Simulation summary

FePt3 in P4/mmm, tetragonal, Ti at the Pt position (site 2 of 2), sublattice concentration 1/24 | r2SCAN (remark: doubtful: it includes the strain energy of another functional's geometry) | substitution energy -2.0 eV